[r2SCAN + SOC] monoclinic I2 S2 Sr3 (space group C2/m): r2SCAN+SOC band gap = 3.31 eV
[r2SCAN + SOC] triclinic Hf3 O12 Sc4 (space group P-1): r2SCAN+SOC band gap = 4.77 eV